DFT results

Within r2SCAN + spin-orbit coupling + Boltzmann transport with a constant mean free path, BaPtSn3 (space group I4mm) (r2SCAN structure) (remark: not checked against measurements) is found to have a Δρ_⊥/ρ_0 (orbital, averaged over three axes, Bλ = 100 T·nm) of 1.8 %, a Δρ_⊥/ρ_0 (orbital, averaged over three axes, Bλ = 1000 T·nm) of 48 %, an orbital Δρ/ρ (B ∥ I, three-axis average, Bℓ = 100 T nm) of 0.97 % and an orbital Δρ/ρ (B ∥ I, three-axis average, Bℓ = 1000 T nm) of 18 %.

gaseous Rh(iPr-amd)(CO)2⁺ (doublet, cation of: dicarbonyl(N,N'-diisopropylacetamidinato)rhodium) was studied in ωB97X-D3(BJ), where its stockholder (Hirshfeld) charge on Rh equals 0.25 e, its Hirshfeld charge on the N,N'-diisopropylacetamidinato ligand equals 0.60 e, its net Hirshfeld charge of each carbonyl (CO) ligand equals 0.07 e, its Hirshfeld spin population on the Rh atom equals 0.13, its Hirshfeld spin population on the N,N'-diisopropylacetamidinato ligand equals 0.86 and its spin population of each coordinated CO from Hirshfeld analysis equals 0.00.

An Al–vacancy defect pair (Al_Zr–V_O) in monoclinic HfZrO4 (space group Pc, No. 7) (polar orthorhombic phase, Hf and Zr in alternate (001) planes, charge +2, spin 1/2, on the O site with 2 Hf and 2 Zr at a mean 2.19 Å, about C1 symmetry, nucleus: O with 2 Zr at 2.04 to 2.29 Å and 1 Hf at 2.07 Å, 2.61 Å from the atom with the most spin) was studied in r2SCAN on HSE06 geometries, where its ¹⁷O quadrupolar coupling constant C_Q equals 1.63 MHz and its atomic spin population (Voronoi partitioning) equals 0.079 electrons.

Within CCSD(T)//ωB97X-D3(BJ), the gas-phase dissociative ionization e⁻ + C2F3I → CFICF⁺ (rearranged) + F + 2 e⁻ (parent molecule: trifluoroiodoethylene) is found to have a thermochemical threshold at 0 K of 14.33 eV.

Within DFT (r2SCAN), an O atom (bonded to 3 In at 2.04 to 2.13 Å) in amorphous multicomponent oxide with In, Ga and Zn cations in a mole ratio of 4:2:3 (non-defective cell, melt-quench realization 5) (remark: such values missed their lab check; a learned potential made the glass) is found to have a ¹⁷O quadrupole coupling constant (C_Q) of 5.20 MHz and an asymmetry parameter η of the electric field gradient tensor of 0.38.

the elementary step SiCl3I* → SiCl2I* + Cl* at the Ni/Si-terminated (111) surface of NiSi was studied in harmonic transition-state theory on optB88-vdW//rev-vdW-DF2 (remark: the same calculation in rev-vdW-DF2 missed its lab check on barriers), where its base-10 logarithm of the forward reaction rate constant in s⁻¹ at 200 °C equals 6.2, its base-10 logarithm of the forward reaction rate constant in s⁻¹ at 300 °C equals 7.5, its base-10 logarithm of the forward reaction rate constant in s⁻¹ at 400 °C equals 8.4, its log10 of the reverse reaction rate per site in s⁻¹ at unit coverages and 300 °C equals -6.5 and its base-10 logarithm of the reactive sticking coefficient at 300 °C equals -3.8.

A C atom (bonded to H, O and C, and to 2 Mo of the surface) of intact adsorbed MeCHO on half-monolayer (2×1) phase of O in triply coordinated sites on Mo(110) (θ = 0.89 nm⁻²) was studied in RPBE ΔSCF on r2SCAN+rVV10 geometries, where its binding energy E_b of the carbon 1s level with respect to the Fermi energy after calibration to one experimental line equals 284.94 eV.

CH3NH2* → CH2NH2* + H* on the Si-terminated Mo3Si(110) surface was studied in rev-vdW-DF2, where its stretched C-H bond length in the TS geometry (bond breaking) equals 1.61 angstrom, its abs(ν_imag) at the TS, rigid slab equals 933 cm-1, its net adsorbate charge at the transition state from Bader analysis equals -0.12 e and its zero-point energy correction to the forward activation energy equals -0.18 eV.

the gas-phase reaction SiH3Et → SiH3 + Et was studied in ωB97M(2)//PBE0-D3(BJ), where its ΔH_diss(298 K) of the bond equals 359.1 kJ/mol.

Within r2SCAN + harmonic transition-state theory, an N DB with two Si back bonds near the Si3N4/(001) Si interface (0.5 Å into the amorphous Si3N4 from interface 2, total charge 0, reaction: N• + H2 → N-H + H) (remark: one path at one site in one model; the released atom ends up bonded, not free; a carrier stays in the bands, so the reacting atoms have another charge; only H's modes are counted; no tunnelling; not checked against measurements) is found to have a forward-rate isotope ratio, H over D, at T = 125 °C of 2.9, a forward-rate isotope ratio, H over D, at T = 400 °C of 2.3, a reverse H/D kinetic isotope effect at 125 °C of 5.2 and a reverse H/D kinetic isotope effect at 400 °C of 2.7.

An O atom (bonded to 2 In and 1 Ga; 2.54 Å from the defect) at an O vacancy (charge +2; the missing O was bonded to 2 In and 2 Zn; nearest metals Zn at 2.1 Å, In at 2.3 Å, In at 2.4 Å, Zn at 2.6 Å and Ga at 3.2 Å) in amorphous InGaZnO4 was studied in DFT (r2SCAN) (remark: such values missed their lab check; a learned potential made the glass), where its ¹⁷O quadrupole coupling constant (C_Q) equals 4.08 MHz and its asymmetry parameter η of the electric field gradient tensor equals 0.57.

Within DFT (PBEsol), C segregant at the Ta-terminated Rh(111)/WC-type TaN(0001) coincidence interface (one solute per 1.00 nm² of interface, lattice-matched at 16:13 surface cells with a 13.9° twist, mismatch strain of 1.5% and 1.5% taken up by TaN) (remark: not checked against measurements; an idealized interface, with no sites tried inside the TaN) is found to have a solute trapping energy at the most stable trap site relative to an interstitial site in bulk Rh, negative if trapped of -0.71 eV.

Within PBE0-D3(BJ)//ωB97X-D3(BJ), gaseous FeOBr2 (name: dibromooxoiron) (remark: not checked against measurements) is found to have a VIE of 10.25 eV, an IE_ad (rearranged cation structure) of 9.45 eV, an EA (vertical) of 3.47 eV, an adiabatic electron affinity of 4.05 eV and a vertical detachment energy of the anion of 4.38 eV.

the reaction Ti(CH3CH(CH3)O)3N* → Ti(CH3CH(CH3)O)3* + N* on N/Ti-terminated TiN(100) was studied in harmonic transition-state theory on RPBE//rev-vdW-DF2 (remark: the saddle has no imaginary mode on a rigid slab; a lower minimum than the products' lies just after the saddle), where its log10 of the reverse reaction rate per site in s⁻¹ at unit coverages and 300 °C equals 9.9.

Within DFT (r2SCAN), tetragonal MoSi2 (space group I4/mmm, No. 139) (C11b phase, under uniaxial tensile stress along [111]) (remark: past the first instability in r2SCAN) is found to have a minimum acoustic wave modulus ρv_min² (12.5% strain in tension) of 74.7 GPa and a minimum acoustic wave modulus ρv_min² (15% strain in tension) of 34.3 GPa.

Within DFT (r2SCAN), Pb at the Σ9 (221)[1-10] symmetric tilt grain boundary in fcc Au (most stable site, one solute atom per 0.77 nm²) is found to have a distance between the lead solute and its closest gold neighbor of 2.79 angstrom, a Bader charge of the Pb solute of 0.79 e and a Voronoi volume of the Pb solute of 21.1 Å3.

Within r2SCAN with HSE06 band edges, Si at the In position (Si_In) in bixbyite In2O3 (space group Ia-3, No. 206) (8a site, 6-fold coordinated by O, average neighbour distance 2.18 Å, with elemental reservoirs) (remark: not checked against measurements) is found to have an E_form (E_F at midgap) of -2.95 eV and a stable charge state q at midgap E_F of 1 e.

Within DFT (r2SCAN), the Frank partial of vacancy type in BAs (space group F-43m) (Burgers vector 1/3⟨111⟩, line along ⟨110⟩, fault plane (111), core structure: 5/7 ring, with every atom fourfold, dipole array with cores 14 Å apart) (remark: not checked against measurements; the cell has little or no gap, so it may not be converged) is found to have a dislocation core energy per unit length (core radius r_c = b), average of the As and B cores of 1.522 eV/Å and an average line energy of the As- and B-terminated dislocation cores, sum of core, elastic strain and fault terms of 1.988 eV/Å.

A Si dangling bond (backed by two Si and one Ge, a model of the Pb1 centre) near the interface of SiO2 on Si0.75Ge0.25(001) strained to Si (1.0 Å into the Si0.75Ge0.25 from interface 1, total charge 0, reaction: Si• + H2 → Si-H + H) was studied in DFT (r2SCAN) (remark: one path at one site in one model; the same calculation in HSE06 missed its lab check), where its forward barrier height equals 1.22 eV, its reverse activation energy equals 0.08 eV and its ΔE_rxn equals 1.14 eV.

Within PBEsol on HSE06 geometries, H in an interstitial position (H_i) in β-Si3N4 (charge 0, spin 1/2, about C3h symmetry, nucleus: Si with 4 N at 1.73 to 1.74 Å, 3.96 Å from the atom with the most spin, mean of 6 alike) (remark: this charge is never the stable one) is found to have an atomic spin population (Voronoi partitioning) of 0.000 electrons.

An O atom (bonded to 3 In; 3.72 Å from the defect) at interstitial H (charge -1; as a hydroxyl; nearest metals Zn at 2.2 Å, In at 2.4 Å, In at 2.6 Å, Ga at 2.7 Å and Zn at 3.2 Å) in amorphous multicomponent oxide with In, Ga and Zn cations in a mole ratio of 4:1:1 was studied in DFT (r2SCAN) (remark: such values missed their lab check; a learned potential made the glass; the structure isn't a minimum in HSE06; metals trap two of the electrons, and in HSE06 such forms are almost never as stable as charge +1; includes a lasting rearrangement of the glass), where its ¹⁷O quadrupole coupling constant (C_Q) equals 5.25 MHz and its asymmetry parameter η of the electric field gradient tensor equals 0.79.

Within DFT (r2SCAN), an O atom (bonded to 2 In and 2 Zn; 3.03 Å from the defect) at an O vacancy (charge 0; the missing O was bonded to 3 In and 1 Zn; nearest metals In at 1.2 Å, Zn at 2.1 Å, In at 2.3 Å, In at 3.1 Å and In at 3.2 Å) in amorphous In-Zn mixed oxide with a molar In-to-Zn ratio of 1:2 (remark: such values missed their lab check; a learned potential made the glass; the structure isn't a minimum in HSE06) is found to have a ¹⁷O quadrupole coupling constant (C_Q) of 3.03 MHz and an asymmetry parameter η of the electric field gradient tensor of 0.20.

ZrO2 + 6.25 at.% Ge (cation basis), orthorhombic Pbca, antipolar (epitaxial constraint: polar phase (111), biaxial strain -2%, orientation of lowest energy for this phase, 1 SQS, Zr30Ge2O64) was studied in r2SCAN+rVV10, where its effective coordination number of Ge equals 5.8, its mean bond length of germanium atoms equals 1.938 angstrom, its effective coordination number of Zr equals 6.8, its mean bond length of zirconium atoms equals 2.136 angstrom, its effective coordination number of O equals 3.3 and its mean bond length of oxygen atoms equals 2.118 angstrom.

Within DFT (r2SCAN), an O atom (bonded to 3 Ga; 3.77 Å from the defect) at an O vacancy holding two H (charge 0; as two H on metals; the missing O was bonded to 2 Ga and 2 Zn; nearest metals Zn at 1.8 Å, Ga at 2.0 Å, Ga at 2.1 Å, Zn at 2.3 Å and Ga at 3.3 Å) in amorphous Ga-Zn mixed oxide with a molar Ga-to-Zn ratio of 5:1 (remark: not checked against measurements; a learned potential made the glass; with the core hole its sign may differ) is found to have an O 1s binding energy shift in the initial-state approximation, relative to the O mean in the pristine film of 0.33 eV and a ΔE_B(O 1s, initial state) with respect to the same site in the defect-free cell of 0.00 eV.

One Ne atom in hydrogenated amorphous silicon nitride (SiN:H) with 20% H (modelled as Si44N62H26) (at one cell's lowest site, centred 2.12 Å from the nearest atom of the undisturbed glass, closest contact Ne to H 2.16 Å) was studied in PBE0-D3(BJ) on r2SCAN+rVV10 geometries (remark: not checked against measurements; the glass is a bond-switching model), where its E(host + dissolved gas) − E(host) − E(free gas) equals 0.08 eV.

the hcp Ru(0001) / one sheet of h-BN / hcp Ru(0001) junction (listed from the bottom up, matched at 13:16:13 surface cells, strained by up to 1.4%, each crystal's close-packed rows turned from the last one's by 14° then 14°, taking the sheet's zigzag rows) was studied in r2SCAN+rVV10 (remark: an idealized interface; a layer is distorted or partly rebuilt), where its interlayer spacing (between the lower Ru and the h-BN) equals 2.65 Å, its shortest Ru-B distance (between the lower Ru and the h-BN) equals 2.49 Å and its shortest Ru-N distance (between the lower Ru and the h-BN) equals 2.14 Å.

the aqueous-phase H3O⁺-promoted hydrolysis of the Si–O linkage in a Si(NHSiH3)(OSiH3)(OH)-OSiH3 cluster representing silicon oxynitride (1 M etchant, 3 more waters treated explicitly, associative channel) was studied in LC-ωPBE-D3(BJ)/SMD//B3LYP-D4 (remark: this method missed its lab check; the change with temperature is unreliable), where its log10 of the Eyring rate constant per bond (s⁻¹) at 80 °C and 1 M etchant equals 2.3 and its log10 of the Eyring rate constant per bond (s⁻¹) at 160 °C and 1 M etchant equals 2.5.

Within r2SCAN-D4//ωB97X-D3(BJ), CHFBr⁻ formation by electron attachment to gas-phase CHF2Br with loss of a neutral fluorine atom (remark: not checked against measurements) is found to have a thermochemical threshold at 0 K of 3.71 eV.

A Si atom (bonded to 3 O at 1.61 to 1.66 Å and 1 Si at 2.51 Å; 1.2 Å from the defect's centre; 2.4 Å into the amorphous SiO2 from the Si/SiO2 interface at the channel's upper face) at an O vacancy (charge 0; 2.2 Å into the amorphous SiO2 from the Si/SiO2 interface at the channel's upper face) in a stack of Hf0.5Zr0.5O2/SiO2 (IL)/Si(001) was studied in PBEsol ΔSCF on HSE06 geometries (remark: atoms' shifts narrowly missed their lab check; one small model of the interface; the frozen core made Si's shifts 12% too large in test molecules; includes this model's interface dipole), where its Si 2p XPS chemical shift from the mean binding energy inside the defect-free silicon equals 2.74 eV, its Si 2p ΔBE (initial-state part, ref. mean BE inside the Si without the defect) equals 1.34 eV and its final-state relaxation part of the Si 2p chemical shift vs. the average line inside defect-free silicon equals 1.40 eV.

Within ωB97M-V//ωB97X-D3(BJ), the gas-phase dissociation HNEtMe⁺ → CH2NHMe⁺ + CH3 (parent molecule: ethylmethylamine) (remark: not checked against measurements) is found to have a ΔE of dissociation at 0 K of 1.20 eV.

Within r2SCAN+rVV10, the removal of one surface atom as AlH3(g) on H-adsorbed NiAl(110) (θ = 26.0 H/nm², initially adsorbate-free surface) (0.92 nm² surface cell) (remark: not checked against measurements; a rebuilt layer, which a real surface needn't reach; an upper bound) is found to have an E_rem, lowest value among the sites found, any ligands sourced from the surface of 1.68 eV.

H interstitial in amorphous In-Zn-O (In:Zn = 1:5) (charge state +1, H forms a hydroxyl on an O with three Zn neighbours (1.99, 2.04, 2.16 Å), nearest other O 1.54 Å from H) was studied in DFT (r2SCAN) (remark: a learned potential made the glass; this method's wavenumbers just missed their lab check), where its harmonic O–H stretch wavenumber equals 2589 cm-1, its d_O-H equals 1.024 angstrom and its net charge on H by Bader partitioning equals 0.62 e.